Computed values

Within RPBE, the Pt2Ge(001) surface (No. 139) (slab: large) is found to have an OH adsorption energy (RPBE) of -0.12 eV, an OOH adsorption energy (RPBE) of 3.39 eV and a RPBE adsorption energy difference (OH minus OOH) of -3.506 eV. Within RPBE, the famatinite-type Cu3AsSe4(102) surface is found to have an OH adsorption energy (RPBE) of 0.63 eV, a RPBE adsorption energy of Cl of 0.27 eV and a Cl adsorption energy minus OH adsorption energy (RPBE) of -0.359 eV. Within RPBE, Ca2Pd2Sb (No. 43) (slab: large) (remark: −1.53 eV and −1.84 eV on other faces) is found to have an OH adsorption energy (RPBE) of -2.20 eV. Within RPBE, Zr2ZnN (No. 194) (slab: large) is found to have an OH adsorption energy (RPBE) of -2.153 eV. Within RPBE, LaPt4Zn6 (No. 187) (remark: −1.38 eV on another face) is found to have an OH adsorption energy (RPBE) of -0.81 eV. The (100) surface of Cs12Au6Sn (Im-3) was studied in RPBE (remark: relaxed again to an a axis 7% longer than its try's), where its OH adsorption energy (RPBE) equals -1.15 eV. the MnPdGe(0001) surface (No. 189) was studied in RPBE, where its OH adsorption energy (RPBE) equals -1.01 eV. Within RPBE, the CoNb4S8(0001) surface (No. 194) (slab: large) is found to have an OH adsorption energy (RPBE) of -0.147 eV. the Ir6Zn5Si(001) surface (No. 71) was studied in RPBE, where its OH adsorption energy (RPBE) equals 0.30 eV, its RPBE adsorption energy of Cl equals -0.65 eV and its Cl adsorption energy minus OH adsorption energy (RPBE) equals -0.951 eV. Within RPBE, the Pd3Au2Bi(11-20) surface (No. 164) is found to have an OH adsorption energy (RPBE) of 1.02 eV, an OOH adsorption energy (RPBE) of 4.26 eV and a RPBE adsorption energy difference (OH minus OOH) of -3.244 eV. LiPb3 (No. 139) was studied in RPBE (remark: −0.92 eV on another face), where its OH adsorption energy (RPBE) equals -0.25 eV. Within RPBE, the Pd2AgBi(110) surface (No. 225) is found to have an OH adsorption energy (RPBE) of 0.75 eV, an OOH adsorption energy (RPBE) of 4.05 eV and a RPBE adsorption energy difference (OH minus OOH) of -3.31 eV. Within RPBE, the (210) surface of AcCu2Zn9 (I41/amd) is found to have an OH adsorption energy (RPBE) of -1.11 eV, a RPBE adsorption energy of Cl of -1.89 eV and a Cl adsorption energy minus OH adsorption energy (RPBE) of -0.776 eV. Within RPBE, the (011) facet of ruthenium monophosphide (RuP) (No. 62) is found to have an OH adsorption energy (RPBE) of -0.06 eV, a COOH adsorption energy (RPBE) of -0.31 eV and a RPBE adsorption energy difference (OH minus COOH) of 0.25 eV. Within RPBE, the MgGa5O8(111) surface (No. 216) is found to have an OH adsorption energy (RPBE) of 0.28 eV. Within RPBE, the Y5Pd2Te2(001) surface (No. 63) (slab: large) is found to have an OH adsorption energy (RPBE) of -1.97 eV. Within RPBE, the (2-1-11) surface of Mg7In2 (P-31m) is found to have an OH adsorption energy (RPBE) of -1.52 eV, a RPBE adsorption energy of Cl of -1.70 eV and a Cl adsorption energy minus OH adsorption energy (RPBE) of -0.181 eV. Within RPBE, Hf5TaGe4 (No. 83) (slab: large) (remark: −2.59 eV on another face) is found to have an OH adsorption energy (RPBE) of -2.119 eV. Within RPBE, the MnPt5Ge(001) surface (No. 123) is found to have an OH adsorption energy (RPBE) of -0.07 eV, an OOH adsorption energy (RPBE) of 3.42 eV and a RPBE adsorption energy difference (OH minus OOH) of -3.498 eV. the KPd6Se2(001) surface (No. 123) was studied in RPBE, where its OH adsorption energy (RPBE) equals 0.06 eV, its OOH adsorption energy (RPBE) equals 3.16 eV and its RPBE adsorption energy difference (OH minus OOH) equals -3.095 eV. the Mn4FeGa(100) surface (No. 65) (slab: large) was studied in RPBE (remark: relaxed again to an a axis 18% shorter than its try's), where its OH adsorption energy (RPBE) equals -0.80 eV, its OOH adsorption energy (RPBE) equals 2.95 eV and its RPBE adsorption energy difference (OH minus OOH) equals -3.757 eV. Hf3Zr2Ge3 (No. 63) (slab: large) was studied in RPBE (remark: −2.54 eV and −2.50 eV on other faces), where its OH adsorption energy (RPBE) equals -2.159 eV. the La2Ir2Cu(112) surface (No. 71) (slab: large) was studied in RPBE, where its OH adsorption energy (RPBE) equals -1.56 eV, its OOH adsorption energy (RPBE) equals 1.67 eV and its RPBE adsorption energy difference (OH minus OOH) equals -3.231 eV. Within RPBE, Y2Cu2Pb (No. 65) (remark: −1.69 eV and −1.88 eV on other faces) is found to have an OH adsorption energy (RPBE) of -1.60 eV. Within RPBE, the (20-1) surface of Cs4RuO4 (C2/m) (slab: large) (remark: relaxed again to a c axis 9% longer than its try's) is found to have an OH adsorption energy (RPBE) of -0.84 eV, an OOH adsorption energy (RPBE) of 2.00 eV and a RPBE adsorption energy difference (OH minus OOH) of -2.846 eV. the BaCu8As4(110) surface (No. 87) was studied in RPBE, where its OH adsorption energy (RPBE) equals -0.41 eV, its RPBE adsorption energy of Cl equals -1.47 eV and its Cl adsorption energy minus OH adsorption energy (RPBE) equals -1.052 eV. ScZn11Al (No. 12) was studied in RPBE (remark: −0.96 eV on another face), where its OH adsorption energy (RPBE) equals -1.22 eV. the BaAgZn(10-11) surface (No. 187) (slab: large) was studied in RPBE (remark: relaxed again to a volume 8% larger than its try's), where its OH adsorption energy (RPBE) equals -1.28 eV. Within RPBE, the Hf2CoCuSn2(001) surface (No. 115) is found to have an OH adsorption energy (RPBE) of -1.47 eV. Within RPBE, the Rh7Te10(10-1) surface (No. 2) is found to have an OH adsorption energy (RPBE) of 0.96 eV, an OOH adsorption energy (RPBE) of 4.09 eV and a RPBE adsorption energy difference (OH minus OOH) of -3.133 eV. the MnGa2(100) surface (No. 123) was studied in RPBE, where its OH adsorption energy (RPBE) equals -0.27 eV, its OOH adsorption energy (RPBE) equals 2.99 eV and its RPBE adsorption energy difference (OH minus OOH) equals -3.255 eV. Within RPBE, the (01-11) surface of Ir3Si2 (P-3m1) is found to have an OH adsorption energy (RPBE) of -1.02 eV, an OOH adsorption energy (RPBE) of 2.58 eV and a RPBE adsorption energy difference (OH minus OOH) of -3.607 eV.